DFT results

compound, system, method, remark, result
O diffusion toward the bulk at the Ni-terminated (100) face of δ-phase Ni2Si, "b<a<c, 1.9 O/nm², from the preferred site on the surface down to the preferred site no deeper than 2.15 Å", r²SCAN+rVV10 + harmonic transition-state theory on rescaled rev-vdW-DF2 geometries and vibrations, not checked against measurements, log10 of the rate constant in s⁻¹ (200 °C) -16.0; log10 of the rate constant in s⁻¹ (300 °C) -10.9; log10 of the rate constant in s⁻¹ (400 °C) -7.4
migration of the H atom deeper into Rh at its (100) surface, "9 H per cell (15.5 nm⁻²), the most weakly adsorbed one diffusing from its most stable surface site to the most stable site within 2.15 Å depth while the others stay on the surface, no tunneling", BEEF-vdW + harmonic transition-state theory on rescaled rev-vdW-DF2 geometries and vibrations, not checked against measurements, log10 of the rate constant in s⁻¹ (200 °C) 5.1; log10 of the rate constant in s⁻¹ (300 °C) 6.5; log10 of the rate constant in s⁻¹ (400 °C) 7.5
outward diffusion of H at the Al-terminated NiAl(100) surface, "the most weakly bound atom of an adsorbed layer of 10.6 H atoms/nm² (7 per cell), with the others left on the surface, from its most stable site 2.15 to 4.3 Å deep to that up to 2.15 Å deep, no tunneling", rev-vdW-DF2 + harmonic transition-state theory, not checked against measurements, log10 of the rate constant in s⁻¹ (200 °C) 7.2; log10 of the rate constant in s⁻¹ (300 °C) 8.2; log10 of the rate constant in s⁻¹ (400 °C) 8.9
a-SiO_x with x = 1.75 (simulation cell: Si40O70), "reaction Si-O + HCl → Si-Cl + H-O of one molecule with one Si-O bond, for a single 1.65 Å bond selected for its low transition-state energy, attacked Si coordinated by 3 O and 1 Si, leaving O by 2 Si, Si–O–Si angle 135°", transition-state theory on r²SCAN+rVV10, "not checked against measurements; the glass is a bond-switching model; may be several orders of magnitude too high; rough, as the saddle's unstable mode wasn't resolved; no tunnelling or back reaction", "log10 of the rate constant in s⁻¹ (once the molecule is beside the bond, 25 °C) 1.2; log10 of the rate per bond in s⁻¹ (in equilibrium with the gas at 1 bar, 25 °C) -1.1"